First-principles data

Crystal & Space group & Functional & Mean distance from the Al site to its 7 nearest neighbours [Å] \\
\hline
monoclinic Al2 Pd2 Pt1 & C2, #5 & r²SCAN & 2.541 \\